Calculated properties

HSE06 hybrid DFT predicts that a fluorine substitutional on oxygen (FO) in ferroelectric orthorhombic HfO$_2$ (charge 0, spin 1/2, on the O site with 3 Hf at a mean 2.10 Å, about C1 symmetry, nucleus: Hf with 7 O at 2.06 to 2.25 Å, 3.16 Å from the atom with the most spin) (remark: hardly checked against measurements for such a metal; this charge is never the stable one; the electron may be partly the host's own; the orbital term is left out, and may be large; the isotropic part lacks core polarization) has a principal component of A(¹⁷⁷Hf) with the smallest absolute value of 10.0 MHz, a ¹⁷⁷Hf principal hyperfine coupling constant (middle by magnitude) of -12.1 MHz and a ¹⁷⁷Hf HFC principal value A$_{ii}$ (greatest in magnitude) of -16.5 MHz.
HSE06 hybrid DFT gives a nitrogen substitutional on oxygen (NO) in ZrHfO$_4$ in Pc, no. 7 (polar orthorhombic phase, Hf and Zr in alternate (001) planes, charge +2, spin 1/2, on the O site with 2 Hf and 1 Zr at a mean 2.11 Å, about C1 symmetry, nucleus: Hf with 6 O at 1.99 to 2.29 Å and 1 N at 2.10 Å, 2.1 Å from the atom with the most spin) (remark: the isotropic part lacks core polarization) a principal component of A(¹⁷⁷Hf) with the smallest absolute value of -11.7 MHz, a ¹⁷⁷Hf principal hyperfine coupling constant (middle by magnitude) of -16.9 MHz and a ¹⁷⁷Hf HFC principal value A$_{ii}$ (greatest in magnitude) of -18.3 MHz.